{"formula": "amorphous Si₃N₄ with surface densities of 4.3 NH₂ and 4.3 NH per nm²", "case": "tetrakis(tert-butoxo)hafnium adsorbed, cell footprint 2.33 nm²", "xc": "r2SCAN+rVV10", "remark": "one patch of a glass that a learned potential made; the slab has a lower form", "change in the surface-normal dipole moment per cell on adsorption, positive if its positive end is on the vacuum side [e Å]": -0.66, "ZPE correction to the adsorption energy [eV]": 0.14, "harmonic-limit adsorption entropy at 250 °C, 1 bar [J/(mol K)]": -311}
{"formula": "methyl-terminated amorphous SiO₂ with residual OH (2.8 Si-CH₃ and 1.4 OH per nm²), a model of SiOCH", "case": "TiCl4 adsorbed, cell footprint 1.45 nm²", "xc": "r2SCAN+rVV10", "remark": "one patch of a glass that a learned potential made; the slab may have a lower form", "change in the surface-normal dipole moment per cell on adsorption, positive if its positive end is on the vacuum side [e Å]": -0.32, "ZPE correction to the adsorption energy [eV]": 0.03, "harmonic-limit adsorption entropy at 250 °C, 1 bar [J/(mol K)]": -168}
{"formula": "clean (110) facet of W", "case": "H2O adsorbed on a full inhibitor layer of pyridine (bound by pyridine → C5H4N* + ½ H2; 4.7 per nm²), cell footprint 1.48 nm²", "xc": "r2SCAN+rVV10", "change in the surface-normal dipole moment per cell on adsorption, positive if its positive end is on the vacuum side [e Å]": 0.08, "ΔΦ [eV]": -0.10, "ZPE correction to the adsorption energy [eV]": 0.09}
{"formula": "clean (0001) facet of Ru", "case": "bis(2,4-dimethylpentadienyl)ruthenium adsorbed, cell footprint 1.01 nm²", "xc": "r2SCAN+rVV10", "remark": "crowded by its periodic images; the adsorbed molecule has a nearly broken bond", "change in the surface-normal dipole moment per cell on adsorption, positive if its positive end is on the vacuum side [e Å]": 1.09, "ΔΦ [eV]": -2.00, "ZPE correction to the adsorption energy [eV]": -0.29, "harmonic-limit adsorption entropy at 250 °C, 1 bar [J/(mol K)]": -225}